wurtzite AlN (space group P63mc), Zn on Al's site next to a vacancy of Al, charge 0, spin 1, about Cs symmetry, nucleus: Al with 4 N at 1.87 to 1.88 Å, 3.82 Å from the atom with the most spin, mean of 2 alike by PBEsol on HSE06 geometries (remark: the ground state is unsure; may be spin-contaminated) → quadrupole coupling constant CQ(²⁷Al) 2.87 MHz, Voronoi atomic spin population ρ 0.002 electrons
corundum (Al2O3), (Zn_Al–Y_Al) defect complex, charge +2, spin 3/2, about C1 symmetry, nucleus: Al with 6 O at 1.83 to 2.00 Å, 1.91 Å from the atom with the most spin by HSE (remark: the ground state is unsure) → quadrupole coupling constant CQ(²⁷Al) -3.16 MHz, EFG asymmetry (Vxx − Vyy)/Vzz 0.20, Voronoi atomic spin population ρ -0.008 electrons, s-projected spin magnetization within the atom's PAW sphere -0.003 electrons, l = 1 component of the spin population in the atom's PAW sphere -0.005 electrons, atomic d spin population ρd (PAW sphere) -0.001 electrons